amorphous InGaZnO4 surface at a coverage of 6.9 OH per nm², surface Zn atom (bonded to 4 O; 2.5 Å below the adsorbate-free surface's top heavy atom; one of 2 alike) beside the adsorbed product of the step O-InCl2* + H2O → O-InCl(OH)* + HCl (earlier: InCl3 monomer binds at O-H and loses Cl as HCl), adsorbed at an areal density of 0.86/nm² by HSE06 ΔSCF on r2SCAN+rVV10 geometries (remark: its lab check passed, but had no case like this; one small patch, and a learned potential made the glass; the surface is metastable, as it has a lower form; the product may have lower forms) -> Zn 2p3/2 relative binding energy (substrate line set to zero) -0.16 eV